Calculated properties

Crystal & Functional & Remark & Result \\
\hline
non-crystalline ZnGaO$_{x}$ (Zn:Ga = 64:36) & r²SCAN with HSE06's shift & a learned potential made the glass & refractive index (633 nm) 1.978 \\
non-crystalline Ge–As–Se–S (5 at.% Ge, 12 at.% As, 56.4 at.% Se and 26.6 at.% S) & r²SCAN+D3 & a learned potential made the glass & calculated energy gap excluding band tails 1.77 eV \\
non-crystalline Ge–Te–Se (47 at.% Ge, 14 at.% Te and 39 at.% Se) & r²SCAN with HSE06's shift & a learned potential made the glass; this method failed a lab check: Tauc gap, between like materials & calculated E$_{g}$ (Tauc) 0.726 eV \\
non-crystalline Ge–As–Se (37 at.% Ge, 29 at.% As and 34 at.% Se) & DFT-r2SCAN & a learned potential made the glass & static relative permittivity ε$_{r}$ 17.6 \\
non-crystalline HfYMgAlO$_{x}$ (Hf:Y:Mg:Al = 62:19:13:6) & r²SCAN with HSE06's shift & a learned potential made the glass & calculated E$_{g}$ (Tauc) 5.56 eV; refractive index (633 nm) 2.010 \\
non-crystalline Ge–Sb–Se (33 at.% Ge, 7 at.% Sb and 60 at.% Se) & a learned potential & - & mass per unit volume 4.493 g/cm³; number density 33.87 atoms/nm³; ⟨r⟩ 2.773 \\
amorphous C46H37Si17 at 2.410 g/cm³ & r²SCAN+rVV10 & a learned potential made the glass & Young's modulus E 193 GPa; average bond length d$_{avg}$ 1.754 Å; formation energy E$_{f}$ 0.196 eV atom⁻¹; mean normal stress (positive in compression) 12 GPa \\
non-crystalline TaSiHfO$_{x}$ (Ta:Si:Hf = 51:34:15) & r²SCAN with HSE06's shift & a learned potential made the glass & calculated E$_{g}$ (Tauc) 4.92 eV; refractive index (633 nm) 1.887 \\
amorphous Hf53Pb19Ge17Zr11 oxide & DFT-r2SCAN & a learned potential made the glass & static relative permittivity ε$_{r}$ 17.6 \\
non-crystalline HfZrTaO$_{x}$ (Hf:Zr:Ta = 40:33:27) & DFT-r2SCAN & a learned potential made the glass & static relative permittivity ε$_{r}$ 21.5 \\
non-crystalline SiSrAlO$_{x}$ (Si:Sr:Al = 54:33:13) & DFT-r2SCAN & a learned potential made the glass & energy of formation -3.101 eV atom⁻¹ \\
amorphous Si81Al19 oxynitride with 73% N & DFT-r2SCAN & a learned potential made the glass & static relative permittivity ε$_{r}$ 7.87 \\
non-crystalline Hf-Y-Zr-Si-O-N (cation ratio Hf:Y:Zr:Si = 59:23:11:7, N/(N+O) = 0.14) & r²SCAN with HSE06's shift & a learned potential made the glass & calculated E$_{g}$ (Tauc) 4.14 eV; refractive index (633 nm) 2.139 \\
non-crystalline LaSiO$_{x}$ (La:Si = 75:25) & r²SCAN+rVV10 & a learned potential made the glass & density (d) 5.579 g/cm³; Young's modulus E 78.8 GPa; average cation CN 6.17; average bond length d$_{avg}$ 2.353 Å; formation energy E$_{f}$ -3.58 eV atom⁻¹ \\
non-crystalline HfMgO$_{x}$ (Hf:Mg = 53:47) & r²SCAN+rVV10 & a learned potential made the glass & density (d) 7.266 g/cm³; Young's modulus E 148 GPa; average cation CN 5.72; average bond length d$_{avg}$ 2.078 Å; formation energy E$_{f}$ -3.42 eV atom⁻¹ \\
non-crystalline HfAlLaO$_{x}$ (Hf:Al:La = 58:29:13) & r²SCAN with HSE06's shift & a learned potential made the glass & calculated E$_{g}$ (Tauc) 5.72 eV; refractive index (633 nm) 1.982 \\
non-crystalline In-Zn-Ga-O (cation ratio In:Zn:Ga = 64:31:5) & r²SCAN with HSE06's shift & a learned potential made the glass & refractive index (633 nm) 2.152 \\
non-crystalline Hf-Al-O-N (cation ratio Hf:Al = 90:10, N/(N+O) = 0.33) & DFT-r2SCAN & a learned potential made the glass & static relative permittivity ε$_{r}$ 21.1 \\
non-crystalline In–Ga–Te (8 at.% In, 5 at.% Ga and 87 at.% Te) & r²SCAN+rVV10 & a learned potential made the glass & density (d) 5.731 g/cm³; Young's modulus E 21.5 GPa; ⟨CN⟩ 2.62; average bond length d$_{avg}$ 2.832 Å; formation energy E$_{f}$ -0.0183 eV atom⁻¹ \\
non-crystalline Sb–Te (13 at.% Sb and 87 at.% Te) & r²SCAN+rVV10 & a learned potential made the glass & Young's modulus E 20.5 GPa; ⟨CN⟩ 2.42; average bond length d$_{avg}$ 2.880 Å; formation energy E$_{f}$ 0.0860 eV atom⁻¹ \\
non-crystalline SiNaBaO$_{x}$ (Si:Na:Ba = 74:20:6) & r²SCAN+rVV10 & a learned potential made the glass & density (d) 2.533 g/cm³; Young's modulus E 52.0 GPa; average cation CN 4.35; average bond length d$_{avg}$ 1.917 Å; formation energy E$_{f}$ -2.91 eV atom⁻¹ \\
non-crystalline TiHfTaO$_{x}$ (Ti:Hf:Ta = 40:30:30) & DFT-r2SCAN & a learned potential made the glass & static relative permittivity ε$_{r}$ 21.3 \\
non-crystalline Si$_{0.147}$C$_{0.853}$:H (32 at.% H, density 2.470 g/cm³) & r²SCAN+rVV10 & a learned potential made the glass & Young's modulus E 244 GPa; ⟨CN⟩ 3.67; average bond length d$_{avg}$ 1.642 Å; formation energy E$_{f}$ 0.311 eV atom⁻¹; mean normal stress (positive in compression) 14 GPa \\
non-crystalline Ge–As–S (14 at.% Ge, 46 at.% As and 40 at.% S) & DFT-r2SCAN & a learned potential made the glass & static relative permittivity ε$_{r}$ 10.1 \\
non-crystalline Si-Al-O-N (cation ratio Si:Al = 61:39, N/(N+O) = 0.33) & DFT-r2SCAN & a learned potential made the glass & static relative permittivity ε$_{r}$ 7.57 \\
non-crystalline (Ga$_{0.92}$In$_{0.08}$)$_{2}$O$_{3}$ & DFT-r2SCAN & a learned potential made the glass & static relative permittivity ε$_{r}$ 12.2 \\
amorphous Ga43Ge30Zn27 oxide & r²SCAN with HSE06's shift & a learned potential made the glass & refractive index (633 nm) 1.871 \\
non-crystalline aluminum magnesium oxide (Mg/(Al+Mg) = 0.23) & r²SCAN+rVV10 & a learned potential made the glass & density (d) 3.045 g/cm³; Young's modulus E 137 GPa; average cation CN 4.47; average bond length d$_{avg}$ 1.846 Å; formation energy E$_{f}$ -3.17 eV atom⁻¹ \\
non-crystalline indium tungsten zinc oxide (W/(In+W+Zn) = 0.13, Zn/(In+W+Zn) = 0.06) & DFT-r2SCAN & a learned potential made the glass & static relative permittivity ε$_{r}$ 17.8 \\
non-crystalline Si–Sb–Te–Se (13 at.% Si, 20 at.% Sb, 35 at.% Te and 32 at.% Se) & r²SCAN+rVV10 & a learned potential made the glass & density (d) 4.877 g/cm³; Young's modulus E 17.4 GPa; ⟨CN⟩ 2.53; average bond length d$_{avg}$ 2.608 Å; formation energy E$_{f}$ -0.146 eV atom⁻¹ \\
non-crystalline InSnZrO$_{x}$ (In:Sn:Zr = 64:29:7) & DFT-r2SCAN & a learned potential made the glass & static relative permittivity ε$_{r}$ 16.7 \\
amorphous As38Sb21Te27Se14 & r²SCAN with HSE06's shift & a learned potential made the glass & refractive index (1550 nm) 4.361 \\